Simulation summary

At the PBEsol level, MgZnO2 (P3m1) shows an orientationally averaged effective hole mass (harmonic average) of 0.800 m_0. At the SCAN level, SrPbZrTiO6 (Pmm2) (-3% uniaxial strain along [001]) shows an orientationally averaged effective hole mass (harmonic average) of 0.592 m_0. According to PBE, PbCu2O2 (I41/amd) (remark: doubtful) has an orientationally averaged effective hole mass (harmonic average) of 1.065 m_0. At the PBE level, MgZnGe2O4 (Pm) shows an orientationally averaged effective hole mass (harmonic average) of 1.587 m_0. According to PBE+D2, ZrCl4 (P2/c) (at 3 GPa) (remark: doubtful) has an orientationally averaged effective hole mass (harmonic average) of 1.365 m_0. At the PBE+U level, P2FeGaO6 (R3m) (remark: doubtful) shows an orientationally averaged effective hole mass (harmonic average) of 3.120 m_0. At the GLLB-SC level, cubic CsSnBr3 (Pm-3m) (-0.5% biaxial strain in the (110) plane) shows an orientationally averaged effective hole mass (harmonic average) of 0.081 m_0. At the WC level, InGa5P3As3 (P3m1) (at 4.5 GPa) shows an orientationally averaged effective hole mass (harmonic average) of 0.139 m_0. According to PBE, TaNbO5 (Pmm2) has an orientationally averaged effective hole mass (harmonic average) of 2.038 m_0. According to PBEsol, LaHfNO2 (Pmma) (at 3 GPa) has an orientationally averaged effective hole mass (harmonic average) of 0.575 m_0. At the PBE level, ZrGeO4 (Pmn21) (-1.5% biaxial strain in the (100) plane) shows an orientationally averaged effective hole mass (harmonic average) of 1.807 m_0, a strain energy of 5.686 meV/atom and an average of the two in-plane principal stresses (tension taken as positive) of -5.208 GPa. According to PBEsol, Sr6GaP5 (P63/mcm) has an orientationally averaged effective hole mass (harmonic average) of 0.902 m_0. According to r²SCAN+rVV10, WMoS4 (Pmma) has an orientationally averaged effective hole mass (harmonic average) of 0.716 m_0. At the r2SCAN level, Ba2BiTaO6 (R-3) (-0.8% biaxial strain in the (0001) plane) (remark: doubtful) shows an orientationally averaged effective hole mass (harmonic average) of 0.399 m_0. At the PBEsol level, GeSiO4 (C2) (remark: doubtful) shows an orientationally averaged effective hole mass (harmonic average) of 3.494 m_0. According to GFN1-xTB (tight binding), GeSi7 (Amm2) (+0.5% biaxial strain in the (100) plane) (remark: doubtful: the gap is so narrow that the bands may be inverted) has an orientationally averaged effective hole mass (harmonic average) of 0.278 m_0.